First-principles data

An ordered monolayer of the silanetriol C2H8O3Si (O-H* + R-Si(OH)3 → O-Si(OH)2R* + H2O, R = ethyl) on β-Si$_{3}$N$_{4}$(0001) surface with 6.0 OH/nm² and 6.0 NH/nm² (areal density 4 nm⁻², 2-molecule supercell) was studied in rev-vdW-DF2 (remark: the silanes aren't cross-linked), where its mean number of bonds to the surface equals 1 per molecule and its mean bond length from the molecule's Si to the surface's O equals 1.65 Å.

Within rev-vdW-DF2, an ordered monolayer of the amine C6H7N (R-NH2 → RNH2*, R = phenyl) on clean monoclinic HfO$_{2}$($\bar{1}$11) (areal density 4.58 nm⁻², 2-molecule supercell) (remark: protons moved, so the layer isn't quite the equation's product) is found to have a mean number of bonds to the surface of 1 per molecule and a mean bond length from the molecule's N to the surface's Hf of 2.30 Å.

Within rev-vdW-DF2, an ordered monolayer of the thiol C12H10S (R-SH → RS* + ½ H2, R = biphenyl-4-yl) on bare TiN(100) (4.48 molecules per nm², 2 per cell) is found to have a mean number of bonds to the surface of 2 per molecule and a mean bond length from the molecule's S to the surface's Ti of 2.61 Å.

An ordered monolayer of the thiol C6H6S (R-SH → RS* + H*, R = phenyl, H* on a surface anion) on bare anatase TiO2(101) (5.17 molecules per nm², 2 per cell) was studied in rev-vdW-DF2, where its mean number of bonds to the surface equals 1 per molecule and its mean bond length from the molecule's S to the surface's Ti equals 2.43 Å.

An ordered monolayer of the thiol C12H10S (R-SH → RS* + ½ H2, R = biphenyl-4-yl) on bare W(110) substrate (areal density 3.54 nm⁻², 1-molecule supercell) was studied in rev-vdW-DF2, where its mean number of bonds to the surface equals 3 per molecule and its mean bond length from the molecule's S to the surface's W equals 2.50 Å.

An ordered monolayer of the phosphonic acid C6H7O3P (R-PO(OH)2 → RPO3H* + ½ H2, R = phenyl) on bare Mo(110) substrate (areal density 3.58 nm⁻², 1-molecule supercell) was studied in rev-vdW-DF2, where its mean number of bonds to the surface equals 3 per molecule and its mean bond length from the molecule's O to the surface's Mo equals 2.28 Å.

An ordered monolayer of the phosphonic acid C6H7O3P (R-PO(OH)2 → RPO3H* + ½ H2, R = phenyl) on bare Cu(111) (4.55 molecules per nm², 2 per cell) was studied in rev-vdW-DF2, where its mean number of bonds to the surface equals 2 per molecule and its mean bond length from the molecule's O to the surface's Cu equals 2.02 Å.

An ordered monolayer of the alkene C8H8 (Ge-H* + R-CH=CH2 → Ge-CH2CH2R*, R = phenyl) on hydrogen-terminated germanium (100) 2×1 surface with one hydrogen atom on every dimer atom (areal density 3.13 nm⁻², 2-molecule supercell) was studied in rev-vdW-DF2, where its mean number of bonds to the surface equals 1 per molecule and its mean bond length from the molecule's C to the surface's Ge equals 2.00 Å.

Within rev-vdW-DF2, an ordered monolayer of the thiol C2H6S (R-SH → RS* + ½ H2, R = ethyl) on bare Co(0001) substrate (areal density 3.81 nm⁻², 1-molecule supercell) is found to have a mean number of bonds to the surface of 3 per molecule and a mean bond length from the molecule's S to the surface's Co of 2.23 Å.

An ordered monolayer of the silanetriol C7H10O3Si (O-H* + R-Si(OH)3 → O-Si(OH)2R* + H2O, R = benzyl) on OH-terminated α-cristobalite SiO$_{2}$(101) (single silanols, 4.9 nm⁻²) (areal density 4.9 nm⁻², 2-molecule supercell) was studied in rev-vdW-DF2 (remark: the silanes aren't cross-linked), where its mean number of bonds to the surface equals 1 per molecule and its mean bond length from the molecule's Si to the surface's O equals 1.69 Å.

Within rev-vdW-DF2, an ordered monolayer of the thiol C12H10S (R-SH → RS* + ½ H2, R = biphenyl-4-yl) on bare Ag(111) substrate (areal density 3.47 nm⁻², 1-molecule supercell) (remark: without the metal adatoms that real thiolates bind) is found to have a mean number of bonds to the surface of 2 per molecule and a mean bond length from the molecule's S to the surface's Ag of 2.51 Å.

Within rev-vdW-DF2, an ordered monolayer of the phosphonic acid C7H9O3P (R-PO(OH)2 → RPO3H* + H*, R = benzyl, H* on a surface anion) on bare wurtzite ZnO(10-10) (areal density 2.98 nm⁻², 1-molecule supercell) is found to have a mean number of bonds to the surface of 2 per molecule and a mean bond length from the molecule's O to the surface's Zn of 1.96 Å.